Calculations on K2MgSb [Cmcm] with r2SCAN meta-GGA yield a ratio of the second-largest to the largest principal plasma energy of 0.88, a flat-surface solar absorptance of 72 %, a T_vis (daylight, 200 nm thick film) of 0.00 %, a plasmonic figure of merit −ε′/ε″ at 555 nm of 0.00, a reflectance at 555 nm of 33 % and a polarization contrast in reflectance at 555 nm of 9 points.
Calculations on IrLaSr4 [I4/m] with r2SCAN meta-GGA yield a ratio of the second-largest to the largest principal plasma energy of 1, a flat-surface solar absorptance of 42 %, a T_vis (daylight, 10 nm thick film) of 46 %, a plasmonic figure of merit −ε′/ε″ at 633 nm of 0.35, a reflectance at 633 nm of 58 % and a polarization contrast in reflectance at 633 nm of 15 points.
With r2SCAN meta-GGA, we obtain for Cu3Ge15O26 [Cm] a ratio of the second-largest to the largest principal plasma energy of 0.90, a flat-surface solar absorptance of 76 %, a T_vis (daylight, 200 nm thick film) of 2 %, a plasmonic figure of merit −ε′/ε″ at 555 nm of 0.00, a reflectance at 555 nm of 20 % and a polarization contrast in reflectance at 555 nm of 3 points.
Calculations on CaRhSn2 [Cmcm] with r2SCAN meta-GGA yield a ratio of the second-largest to the largest principal plasma energy of 0.84, a flat-surface solar absorptance of 46 %, a T_vis (daylight, 10 nm thick film) of 33 %, a plasmonic figure of merit −ε′/ε″ at 633 nm of 0.00, a reflectance at 633 nm of 45 % and a polarization contrast in reflectance at 633 nm of 14 points.
With r2SCAN meta-GGA, we obtain for B2N6Zr7 [P-3m1] a ratio of the second-largest to the largest principal plasma energy of 1, a flat-surface solar absorptance of 25 %, a T_vis (daylight, 10 nm thick film) of 59 %, a plasmonic figure of merit −ε′/ε″ at 633 nm of 2.60, a reflectance at 633 nm of 81 % and a polarization contrast in reflectance at 633 nm of 10 points.
With r2SCAN meta-GGA, we obtain for CaH4Hf [I41/amd] a ratio of the second-largest to the largest principal plasma energy of 1, a flat-surface solar absorptance of 55 %, a T_vis (daylight, 10 nm thick film) of 68 %, a plasmonic figure of merit −ε′/ε″ at 633 nm of 0.01, a reflectance at 633 nm of 33 % and a polarization contrast in reflectance at 633 nm of 2 points.
With r2SCAN meta-GGA, we obtain for hexagonal N3W2 a ratio of the second-largest to the largest principal plasma energy of 1, a flat-surface solar absorptance of 63 %, a T_vis (daylight, 10 nm thick film) of 46 %, a plasmonic figure of merit −ε′/ε″ at 633 nm of 0.00, a reflectance at 633 nm of 34 % and a polarization contrast in reflectance at 633 nm of 13 points.
With r2SCAN meta-GGA, we obtain for Mg2Al3Si5 [Pm] a ratio of the second-largest to the largest principal plasma energy of 0.69, a flat-surface solar absorptance of 50 %, a T_vis (daylight, 10 nm thick film) of 18 %, a plasmonic figure of merit −ε′/ε″ at 250 nm of 1.28, a reflectance at 250 nm of 71 % and a polarization contrast in reflectance at 250 nm of 3 points.
Calculations on Pb3Sr4Tl [Im-3m] with r2SCAN meta-GGA yield a ratio of the second-largest to the largest principal plasma energy of 1, a flat-surface solar absorptance of 29 %, a T_vis (daylight, 10 nm thick film) of 58 %, a plasmonic figure of merit −ε′/ε″ at 800 nm of 1.76, a reflectance at 800 nm of 80 % and a polarization contrast in reflectance at 800 nm of 0 points.
Calculations on S3Ta [Pnma] with r2SCAN meta-GGA yield a ratio of the second-largest to the largest principal plasma energy of 0.39, a flat-surface solar absorptance of 55 %, a T_vis (daylight, 10 nm thick film) of 58 %, a plasmonic figure of merit −ε′/ε″ at 633 nm of 0.00, a reflectance at 633 nm of 44 % and a polarization contrast in reflectance at 633 nm of 46 points.
Calculations on B2Li4Si [P-6m2] with r2SCAN meta-GGA yield a ratio of the second-largest to the largest principal plasma energy of 1, a flat-surface solar absorptance of 35 %, a T_vis (daylight, 10 nm thick film) of 57 %, a plasmonic figure of merit −ε′/ε″ at 633 nm of 1.59, a reflectance at 633 nm of 62 % and a polarization contrast in reflectance at 633 nm of 63 points.
Calculations on Bi9Te [Pmma] with r2SCAN+rVV10 yield a ratio of the second-largest to the largest principal plasma energy of 0.56, a flat-surface solar absorptance of 19 %, a T_vis (daylight, 10 nm thick film) of 14 %, a plasmonic figure of merit −ε′/ε″ at 633 nm of 1.13, a reflectance at 633 nm of 83 % and a polarization contrast in reflectance at 633 nm of 12 points.
Calculations on Pt2AlSi3 [P-4m2] with r2SCAN meta-GGA yield a ratio of the second-largest to the largest principal plasma energy of 1, a flat-surface solar absorptance of 43 %, a T_vis (daylight, 10 nm thick film) of 49 %, a plasmonic figure of merit −ε′/ε″ at 633 nm of 0.35, a reflectance at 633 nm of 46 % and a polarization contrast in reflectance at 633 nm of 4 points.
With r2SCAN meta-GGA, we obtain for Ba3LaSi4 [Pmm2] a ratio of the second-largest to the largest principal plasma energy of 0.55, a flat-surface solar absorptance of 58 %, a T_vis (daylight, 10 nm thick film) of 36 %, a plasmonic figure of merit −ε′/ε″ at 300 nm of 0.22, a reflectance at 300 nm of 46 % and a polarization contrast in reflectance at 300 nm of 11 points.
With r2SCAN meta-GGA, we obtain for Ca6Li2O11Sc4 [Pmmm] a ratio of the second-largest to the largest principal plasma energy of 0.85, a flat-surface solar absorptance of 84 %, a T_vis (daylight, 200 nm thick film) of 7 %, a plasmonic figure of merit −ε′/ε″ at 555 nm of 0.00, a reflectance at 555 nm of 14 % and a polarization contrast in reflectance at 555 nm of 6 points.
With r2SCAN meta-GGA, we obtain for AlSiSr [P-6m2] a ratio of the second-largest to the largest principal plasma energy of 1, a flat-surface solar absorptance of 58 %, a T_vis (daylight, 10 nm thick film) of 42 %, a plasmonic figure of merit −ε′/ε″ at 800 nm of 0.00, a reflectance at 800 nm of 32 % and a polarization contrast in reflectance at 800 nm of 20 points.